{"formula": "amorphous HfO₂ surface with an OH density of 6.7 nm⁻²", "case": "reaction O-[C6H12BO2]* + Hf(NMe2)4 → O-Hf(NMe2)3* + [C6H12BO2]NMe2 (Hf(NMe2)4 = tetrakis(dimethylamido)hafnium) at a full inhibitor layer of pinacolborane (bound by HBpin + H* → BC6H12O2* + H2; 3.3 per nm²), less one molecule per cell,, 1.19 nm² cell", "xc": "optB88-vdW//r2SCAN+rVV10", "remark": "not checked against measurements; one patch of a glass that a learned potential made", "reaction energy from the separated reactants to the adsorbed products [eV]": -0.15, "ΔE_r for non-interacting reactants going to non-interacting products [eV]": -0.11}
{"formula": "clean TiN(100) surface", "case": "reaction [C6H5N]H* + Si2Cl6 → [C6H5N]Si(SiCl3)Cl2* + HCl at a full inhibitor layer of aniline (bound by aniline → C6H6N* + ½ H2; 4.5 per nm²), less one molecule per cell,, 1.78 nm² cell", "xc": "rev-vdW-DF2//r2SCAN+rVV10", "remark": "not checked against measurements", "ΔE_r for non-interacting reactants going to non-interacting products [eV]": 1.33}
{"formula": "β-Si3N4(0001) with 6.0 OH and 6.0 NH per nm², carrying the product of O-H* + Ru(PhEt)(Et-chd) → O-Ru(PhEt)(Et-chd·H)*", "case": "reaction Ru(PhEt)(Et-chd·H)* + H2 → RuH(PhEt)* + Et-chd·H2, 1.50 nm² cell", "xc": "rev-vdW-DF2//r2SCAN+rVV10", "remark": "not checked against measurements; the slab has a lower form", "reaction energy from the separated reactants to the adsorbed products [eV]": 0.77, "ΔE_r for non-interacting reactants going to non-interacting products [eV]": 0.65, "desorption energy of the gaseous by-product [eV]": -0.12}
{"formula": "amorphous MoO3 with 4.1 OH per nm² (a model of molybdenum's native oxide)", "case": "reaction [C5H4N]H* + HfCl4 → [C5H4N]HfCl3* + HCl at a full inhibitor layer of pyridine (bound by pyridine → C5H4N* + H*; 2.0 per nm²), 1.46 nm² cell", "xc": "r2SCAN+rVV10", "remark": "not checked against measurements; a structure isn't fully relaxed; one patch of a glass that a learned potential made", "ΔE_r for non-interacting reactants going to non-interacting products [eV]": 0.09}
{"formula": "OH-covered wurtzite CoO(0001) (5.7 bridging OH/nm²) as a model for the native oxide on Co", "case": "reaction C4H9S* → C4H8 + SH* at a full inhibitor layer of butanethiol (bound by BuSH + OH* → C4H9S* + H2O; 5.7 per nm²), 1.40 nm² cell", "xc": "optB88-vdW//r2SCAN+rVV10", "remark": "r2SCAN+rVV10 missed its lab check on layers' densities and losses; a structure isn't fully relaxed; this method nearly closes the oxide's gap", "energy of reaction to the adsorbed products [eV]": 0.93, "reaction energy to the separated products [eV]": 1.32, "desorption energy of the gaseous by-product [eV]": 0.39}
{"formula": "amorphous SiO₂ surface with an OH density of 4.1 nm⁻²", "case": "reaction O-[C3H9Si]* + Cu(dmap)2 → O-Cu(dmap)* + [C3H9Si]dmap (Cu(dmap)2 = bis(1-dimethylamino-2-propoxo)copper) at a full inhibitor layer of (dimethylamino)trimethylsilane (bound by SiMe3(NMe2) + H* → SiC3H9* + C2H7N; 2.8 per nm²), less one molecule per cell,, 1.45 nm² cell", "xc": "optB88-vdW//r2SCAN+rVV10", "remark": "not checked against measurements; one patch of a glass that a learned potential made; the slab has a lower form", "reaction energy from the separated reactants to the adsorbed products [eV]": -0.10, "ΔE_r for non-interacting reactants going to non-interacting products [eV]": 0.68}
{"formula": "hydroxylated monoclinic ZrO2(-111), with 4.5 bridging OH per nm²", "case": "reaction O-H* + Ru(C6H6)(chd) → O-Ru(C6H6)(chd·H)* (Ru(C6H6)(chd) = (benzene)(1,3-cyclohexadiene)ruthenium), 1.33 nm² cell", "xc": "optB88-vdW//r2SCAN+rVV10", "remark": "not checked against measurements", "reaction energy from the separated reactants to the adsorbed products [eV]": -0.19}
{"formula": "bare W(110)", "case": "reaction Si(OH)(OtBu)3 → Si(OtBu)3* + OH* (Si(OH)(OtBu)3 = tris(tert-butoxy)(hydroxy)silane) at a full inhibitor layer of aniline (bound by aniline → C6H6N* + ½ H2; 2.7 per nm²), less one molecule per cell,, 1.48 nm² cell", "xc": "optB88-vdW//r2SCAN+rVV10", "remark": "not checked against measurements", "reaction energy from the separated reactants to the adsorbed products [eV]": -0.09}
{"formula": "bare Ru(0001)", "case": "reaction Ru(tmm)(CO)3 → Ru(tmm)(CO)3* (between the inhibitors; Ru(tmm)(CO)3 = tricarbonyl(trimethylenemethane)ruthenium) at a full inhibitor layer of acetone (bound by acetone → C3H5O* + ½ H2; 4.4 per nm²), less one molecule per cell,, 1.57 nm² cell", "xc": "optB88-vdW//r2SCAN+rVV10", "remark": "not checked against measurements; the inhibitors move aside, over an unknown barrier", "reaction energy from the separated reactants to the adsorbed products [eV]": -2.27}
{"formula": "clean TiC(100) surface", "case": "reaction Ru(dmbd)(CO)3 → Ru(dmbd)(CO)2* + CO* (Ru(dmbd)(CO)3 = tricarbonyl(2,3-dimethylbutadiene)ruthenium), 1.21 nm² cell", "xc": "rev-vdW-DF2//r2SCAN+rVV10", "remark": "not checked against measurements", "reaction energy from the separated reactants to the adsorbed products [eV]": -1.92}
{"formula": "bare Co(0001)", "case": "reaction Ru(cymene)(chd) → Ru(cymene)* + chd* (Ru(cymene)(chd) = (1,3-cyclohexadiene)(p-cymene)ruthenium), 1.47 nm² cell", "xc": "optB88-vdW//r2SCAN+rVV10", "remark": "not checked against measurements", "E(adsorbed products) − E(separated reactants), with the surface annealed [eV]": -2.76}
{"formula": "bare Cu(111)", "case": "reaction Ru(tmm)(CO)3 → Ru(tmm)(CO)2* + CO* (Ru(tmm)(CO)3 = tricarbonyl(trimethylenemethane)ruthenium) at a full inhibitor layer of isopropanol (bound by iPrOH → C3H7O* + ½ H2; 3.4 per nm²), less one molecule per cell,, 1.48 nm² cell", "xc": "rev-vdW-DF2//r2SCAN+rVV10", "remark": "not checked against measurements; the inhibitors move aside, over an unknown barrier", "reaction energy from the separated reactants to the adsorbed products [eV]": -0.30}